DFT results

DFT (r2SCAN) predicts that Cu2HfP2 in #164 (-1.5% biaxial strain parallel to (0001)) (remark: without LO-TO splitting) has a highest phonon wavenumber at q = 0 (without LO–TO splitting) of 364 1/cm.